Compound, Space group, experimental value, Method, Result
ZrTi2O3, P-62m, -, PBE, theoretical density 5.82 g/cm^3; energy above the lowest-energy combination of other phases 65 meV atom⁻¹; cohesive energy of the solid 6.90 eV atom⁻¹; DOS at EF 0.12 per eV per atom
HgRb2Se2, Ibam, -, r2SCAN, theoretical density 4.90 g/cm^3; energy above the lowest-energy combination of other phases -30 meV atom⁻¹; cohesive energy of the solid 2.40 eV atom⁻¹
InGeSe3, P-31m, -, vdW-DF3-opt2, theoretical density 5.50 g/cm^3; energy above the lowest-energy combination of other phases -31 meV atom⁻¹
monoclinic CuF2, P21/c, "density 4.85 g/cm³, cohesive energy 3.55 eV per atom (heats of formation)", r2SCAN, theoretical density 4.90 g/cm^3; energy above the lowest-energy combination of other phases -197 meV atom⁻¹; cohesive energy of the solid 3.72 eV atom⁻¹